When the trigonal Bi2Sb (11-22) surface (P-3m1) is calculated with r2SCAN+rVV10, the work function is 4.23 eV.
We ran HSE06+D3 on monoclinic Al4(P2S6)3 (C2) and found that its formation energy is -0.63 eV/atom.